B3LYP-D4/C-PCM gives the third transition state in the aqueous cleavage of the Si-N bond of SiCl(OH)2-NHSiH3 (a cluster model of nitride with leftover Cl) by OH⁻ with N(CH3)4⁺ (3 further explicit waters, etchant at 1 mol/L, its parts already together, associative path; at this point: Si-N breaks) a Si-N distance (bond to the leaving group) of 2.352 Å and a magnitude of the imaginary frequency of 177 cm-1. r²SCAN predicts that an O atom (neighbours Zn at 2.00 Å (which has 4 O), Zn at 2.08 Å (6 O), In at 2.11 Å (5 O), In at 2.16 Å (5 O); 2.46 Å from the defect) at an O vacancy (charge +2; the missing O was bonded to 2 In and 1 Zn; nearest metals In at 2.3 Å, Zn at 2.6 Å, Zn at 2.8 Å, In at 2.9 Å and Zn at 3.2 Å) in amorphous InGaZnO_x (In/Ga/Zn molar ratio 2/1/2) (remark: not checked against measurements; a learned potential made the glass; without the cell's charged background, about 0.2 eV higher per unit of positive charge; with the core hole its sign may differ) has an initial-state O 1s binding-energy shift (relative to its element's mean in the defect-free film) of 0.38 eV and an initial-state O 1s binding-energy shift (relative to the same atom without the defect) of 0.54 eV. r²SCAN+rVV10 predicts that Au(111) strained +3% biaxially has a d-band centre of top-layer Au relative to the Fermi level of -3.59 eV. DD-r²SCAN predicts that the C(O) defect in alpha-aluminum oxide (μ_tot(q = 0) = 2 μB, μ_tot(q = -1) = 1 μB) (remark: such values missed their lab check) has an emission width at 0 K (electron capture at charge 0) of 0.80 eV and an emission width at 0 K (hole capture at charge -1) of 0.79 eV.